DFT results

formula; symmetry; system; functional; remark; result
PdSn; P63/mmc; -; LAK; -; "electronic density of states near the Fermi level (within about 0.2 eV) 0.520 states/eV per atom; ⟨vF⟩ 7.447 10⁵ m/s"
VTeSe; -; sheet, on the lattice of NbTeSe; PBE; -; "electronic density of states near the Fermi level (within about 0.2 eV) 0.226 states/eV per atom; electron spin polarization in an energy window around EF 82.26 %; highest spin magnetic moment among all atomic sites 1.393 μ_B"
vanadium nitride (VN); Fm-3m, No. 225; on the lattice of NbN; MS2; doubtful; electronic density of states near the Fermi level (within about 0.2 eV) 1.192 states/eV per atom
AlCu; P2_1/m, No. 11; -2% biaxial strain in the (010) plane; PBEsol; -; "electronic density of states near the Fermi level (within about 0.2 eV) 0.203 states/eV per atom; average in-plane normal stress (+ tensile, − compressive) -4.702 GPa"
SrTl; Pm-3m, No. 221; -; PBEsol; -; "electronic density of states near the Fermi level (within about 0.2 eV) 0.566 states/eV per atom; ⟨vF⟩ 7.771 10⁵ m/s"
diniobium carbide (Nb2C); P-3m1, No. 164; -; LAK; -; "electronic density of states near the Fermi level (within about 0.2 eV) 0.283 states/eV per atom; ⟨vF⟩ 3.746 10⁵ m/s"
Ca3Ga; Fm-3m, No. 225; -; LDA; -; "electronic density of states near the Fermi level (within about 0.2 eV) 0.726 states/eV per atom; ⟨vF⟩ 3.587 10⁵ m/s"
CoAg2Cu; Ama2, No. 40; -1% uniaxial strain along [010]; PBEsol; -; "electronic density of states near the Fermi level (within about 0.2 eV) 0.728 states/eV per atom; electron spin polarization in an energy window around EF -57.70 %; highest spin magnetic moment among all atomic sites 1.534 μ_B; total energy per atom referenced to zero strain 0.422 meV/atom; uniaxial normal stress (compression negative) -0.952 GPa"